DFT results

crystal; symmetry; system; theory; remark; result
Cd4TeS3; R3m, No. 160; (11-20) surface plane; RPBE; relaxed again to a volume 9% larger than its try's; ΔE_H (RPBE) 0.94 eV
Ti3CO2; Fddd, No. 70; -; RPBE; -; "ΔE_H (RPBE) -0.16 eV; ΔE_ads(OH) at the RPBE level -1.387 eV; RPBE adsorption energy of H relative to that of OH 1.23 eV"